We ran r2SCAN+D3(BJ)-ATM on NaHClF (Pmn2$_1$) and found that its low-frequency dielectric constant is 5.1.
Experimentally, unstrained LiInTe2 (tetragonal, I-42d) has a static permittivity of 7.9. We ran r2SCAN on chalcopyrite LiInTe2 (I-42d) (+1.6% biaxial strain in the (110) plane) and found that its low-frequency dielectric constant is 9.2.
When MgHfIrTl (F$\bar{4}$3m) (constrained to the MgHfIrAl lattice) is calculated with PBEsol+D3(BJ)-ATM, the low-frequency dielectric constant is 27.7.
When ordered Cs$_{0.5}$K$_{0.5}$Na$_{0.5}$Li$_{0.5}$Te (Pmm2) is calculated with PBEsol, the low-frequency dielectric constant is 10.5.